Computed values

crystal, space group, case, method, remark, result
IrPTe, "Pbca, no. 61", "tin at the phosphorus position, 1-in-8 replacement", DFT-HSE06, doubtful: it includes the strain energy of another functional's geometry, energy of substitution 1.95 eV
Pd5Sn, "R32, no. 155", -, r²SCAN+SOC, -, formation energy per atom -0.34 eV atom⁻¹
Tl6SBr4, "P4/mnc, no. 128", "lead at the thallium position (site 1 of 2), 1-in-24 replacement", DFT-r2SCAN, -, computed largest eigenvalue gap in the neighborhood of the Fermi level 1.973 eV; computed electronic gap between occupied and empty levels 0.000 eV
Na2LiSc6Nb3N12, "Fmm2, no. 42", -, DFT-r2SCAN, doubtful, average electron effective mass 0.55 mₑ
Pt2ZnGe2, "P-3m1, no. 164", -, PET-OMAD-S (machine-learned potential), without LO-TO splitting, highest phonon wavenumber at q = 0 (without LO–TO splitting) 218 cm⁻¹
LaMn3Ge2, P63/mmc, -, DFT-PBEsol, -, cell parameter a 4.033 angstrom; unit-cell parameter c 14.14 angstrom; mass density 7.483 g/cm3; average nearest-neighbour interatomic distance 2.505 angstrom; minimum nearest-neighbour distance 2.379 angstrom
Cu3Si2, "R-3m, no. 166", "neutral silicon monovacancy, Si-rich limit, 35-atom supercell", DFT-HSE06, doubtful: it includes the strain energy of another functional's geometry, formation enthalpy -0.12 eV
PdSbF6(001) slab, "Fm-3m, no. 225", 8.3 Å slab, DFT-HSE06, -, computed band gap 0.00 eV
ordered HfS1.6Se0.4, "C2/m, no. 12", -, HISS, -, computed direct band gap 2.178 eV; hole conductivity effective mass (directional harmonic mean) 0.761 mₑ
Lu2Te3 (lutetium(III) telluride), "Fddd, no. 70", "(001) surface plane, 12.6 Å slab", DFT-PBEsol, -, surface energy σ 0.42 J/m2
SrB2PtO6, "R-3, no. 148", -, DFT-PBEsol, -, elastic constant C13 91.75 GPa; elastic constant C33 133.2 GPa; elastic constant C44 43.19 GPa; VRH Poisson's ratio 0.335
MgY2Pd3Al4, P-4m2, "neutral Al vacancy (site 3 of 3), 30-atom cell", DFT-HSE06, -, D(E) averaged from about 0.4 eV below to about 0.4 eV above E_F 0.484 states/eV per atom